Computed values

YAgZn in C2/m
functional: DFT-r2SCAN
Y-4d N(EF) per eV per Y atom: 1.11
Ag-4d N(EF) per eV per Ag atom: 0.048
Zn-3d N(EF) per eV per Zn atom: 0.008

LiIn(IO3)4 in P-1
functional: r2SCAN+rVV10
electron occupation of the 5s subshell per indium atom: 0.5
centre of gravity of the occupied In 5s states with respect to the top of the valence band: -5.61 eV
electron occupation of the 5p subshell per indium atom: 0.7
centre of gravity of the occupied In 5p states with respect to the top of the valence band: -4.14 eV
electron occupation of the 5p subshell per iodine atom: 2.2
centre of gravity of the occupied I 5p states with respect to the top of the valence band: -5.02 eV

CsP₅ in Pmc2₁
functional: r2SCAN+rVV10
enthalpy of formation: -0.33 eV/atom

KCu₂VCl₈ in P1̄
functional: r2SCAN+rVV10 shifted to the HSE06 gap
static index of refraction (electronic only): 2.50
high-frequency dielectric constant: 6.26
refractive index n (λ = 589 nm): 1.86
long-wavelength birefringence: 0.677
Δn at 589 nm: 0.544
direct absorption edge (α = 1 μm⁻¹): 0.88 eV

Y₆Rh₂Te₃S in C2/m
functional: r2SCAN+rVV10
average Bader charge of Y: 1.71 e
average Bader charge of Rh: -2.26 e
average Bader charge of Te: -1.39 e
average Bader charge of S: -1.56 e

NaBi₂Sb₃O₁₁ in Pn3̄
functional: DFT-r2SCAN
electron occupation of the 6s subshell per bismuth atom: 1.8
centre of gravity of the occupied Bi 6s states with respect to the top of the valence band: -7.71 eV
electron occupation of the 6p subshell per bismuth atom: 1.3
centre of gravity of the occupied Bi 6p states with respect to the top of the valence band: -2.79 eV
electron occupation of the 5s subshell per antimony atom: 0.7
centre of gravity of the occupied Sb 5s states with respect to the top of the valence band: -8.11 eV

C₂H₈Mn₂N₂Se₂ in Pbca
functional: r2SCAN+rVV10
hole effective mass along the a axis: 1.4 m_e
effective hole mass along the crystallographic c axis: 3.8 m_e

Rb2PaW3O12 in R-3m
functional: DFT-r2SCAN
ε2^inter(0.5 eV): 0.33
ε2^inter(0.75 eV): 0.10
ε2^inter(1 eV): 0.12
ε2^inter(1.25 eV): 0.14
ε2^inter(1.5 eV): 0.18
ε2^inter(2 eV): 0.06

FeAt2 in Ibam
functional: r2SCAN+rVV10
average Bader charge of Fe: 0.73 e
average Bader charge of At: -0.37 e

Sc3InB4 in Pmmm
functional: DFT-r2SCAN
ε2^inter(3 eV): 11
ε2^inter(5 eV): 8.8

PbBPO5 in P3121
functional: r2SCAN shifted to the HSE06 gap + spin-orbit coupling
static index of refraction (electronic only): 1.85
high-frequency dielectric constant: 3.44
refractive index n (λ = 589 nm): 1.89
long-wavelength birefringence: 0.028
Δn at 589 nm: 0.030
Abbe coefficient: 40

Ba₃CuSb₂O₉ in Cmc2₁
functional: DFT-r2SCAN
hole eff. mass (b direction): 2.1 m_e
hole effective mass along the a axis: 7.6 m_e